DFT results

Crystal & System & Functional & Remark & Result \\
\hline
non-crystalline InGaZnO₄ formed by cooling at 3 kelvin per picosecond & O atom (neighbours Ga at 1.81 Å (which has 4 O), Zn at 1.97 Å (4 O), Zn at 2.04 Å (5 O)), defect-free, melt-quenched sample 6, broadened by 1 eV, energy scale aligned to the experimental peak of ZnO & LAK with a full core hole on r2SCAN geometries & not checked against measurements; a learned potential made the glass & O K-edge XAS peak cross-section (1st of 2 peaks) 0.97 Mb; O K-edge absorption cross section at the 2nd of 2 peaks 0.61 Mb \\
4H-CSi & carbon–scandium complex (Cᵢ–Sc_Si), 4H polytype, charge -2, spin 1/2, on the quasi-cubic site of Si, about Cs symmetry, nucleus: Si with 4 C at 1.86 to 1.89 Å, 4.41 Å from the atom with the most spin, mean of 2 alike & r2SCAN on HSE06 geometries & - & Voronoi atomic spin population ρ 0.010 electrons \\